Computed values

At the HSE06 level, a defect pair of indium at the gallium position and lithium at the gallium position (In<sub>Ga</sub>–Li<sub>Ga</sub>) in alpha-GaN (charge 0, spin 1, about C1 symmetry, nucleus: Ga with 4 N at 1.92 to 1.94 Å, 1.94 Å from the atom with the most spin) shows a ⁶⁹Ga nuclear quadrupole coupling eQV_zz/h of 13.4 MHz, a nuclear quadrupole coupling asymmetry η of 0.56, a net spin within the atom's Voronoi cell of -0.006 electrons, a site-projected net spin of s character (PAW sphere) of -0.006 electrons, a p contribution to the site's PAW-sphere spin magnetisation of -0.010 electrons and a d contribution to the site's PAW-sphere spin magnetisation of 0.010 electrons.